DFT results

InPt4Ba (space group F-43m), neutral Pt vacancy defect (VPt), periodic cell with 24 atoms by LDA => D(E) averaged from about 0.4 eV below to about 0.4 eV above E_F 0.440 states/eV per atom
AuSr2Ge3 (space group Fmmm), neutral Au vacancy defect (VAu), periodic cell with 24 atoms by rMS-RPBEl => D(E) averaged from about 0.4 eV below to about 0.4 eV above E_F 0.293 states/eV per atom
PdRu3Zr2Si3 (space group Amm2) by LDA => D(E) averaged from about 0.4 eV below to about 0.4 eV above E_F 0.598 states/eV per atom
In3PdPt12 (space group P4/mmm), Mg on the In site (MgIn) (site 1 of 2), 1 in every 6 substituted by r2SCAN => D(E) averaged from about 0.4 eV below to about 0.4 eV above E_F 0.805 states/eV per atom
InZnHf4N2 (space group P-6m2), neutral N vacancy defect (VN), periodic cell with 32 atoms by r2SCAN => D(E) averaged from about 0.4 eV below to about 0.4 eV above E_F 0.415 states/eV per atom
TiZr5N6 (space group C2/m), neutral Zr vacancy defect (VZr) (site 3 of 3), periodic cell with 36 atoms by PBEsol => D(E) averaged from about 0.4 eV below to about 0.4 eV above E_F 0.320 states/eV per atom
Au9Ti (space group C2/m) by SG4 => D(E) averaged from about 0.4 eV below to about 0.4 eV above E_F 0.463 states/eV per atom
Mo5Ta (space group C2/m) by r2SCAN+SOC => D(E) averaged from about 0.4 eV below to about 0.4 eV above E_F 0.506 states/eV per atom
GaLaCaSi (space group Amm2), Ge on the Si site (GeSi), 1 in every 7 substituted by r2SCAN+rVV10 => D(E) averaged from about 0.4 eV below to about 0.4 eV above E_F 0.455 states/eV per atom
AlYLa14 (space group P4/mmm), neutral La vacancy defect (VLa) (site 1 of 5), periodic cell with 32 atoms by HSE12 => D(E) averaged from about 0.4 eV below to about 0.4 eV above E_F 1.093 states/eV per atom
Zr3GeSi (space group C2/m), neutral Zr vacancy defect (VZr) (next to 2 Ge and 4 Si), periodic cell with 30 atoms by r2SCAN => D(E) averaged from about 0.4 eV below to about 0.4 eV above E_F 0.683 states/eV per atom
Al2CuRh3 (space group P4/mmm), Si on the Al site (SiAl), 1 in every 8 substituted by r2SCAN+SOC => D(E) averaged from about 0.4 eV below to about 0.4 eV above E_F 0.474 states/eV per atom
Pt3V (space group Pmmn) by WC => D(E) averaged from about 0.4 eV below to about 0.4 eV above E_F 0.897 states/eV per atom
dolerophanite (Cu2SO5), F on the O site (FO) (site 3 of 4), 1 in every 20 substituted by PBEsol => D(E) averaged from about 0.4 eV below to about 0.4 eV above E_F 0.316 states/eV per atom, spin polarization near the Fermi level -29.28 %, net spin magnetization integrated over the cell 3.004 μB, maximum spin magnetic moment on a single atom 0.510 μB
ZrHfSbAs (space group P-3m1), Zn on the As site (ZnAs) (next to 6 Zr), 1 in every 8 substituted by r2SCAN+SOC => D(E) averaged from about 0.4 eV below to about 0.4 eV above E_F 0.395 states/eV per atom
rhombohedral MoB2, S on the B site (SB) (site 2 of 2), 1 in every 16 substituted by r2SCAN+SOC => D(E) averaged from about 0.4 eV below to about 0.4 eV above E_F 0.276 states/eV per atom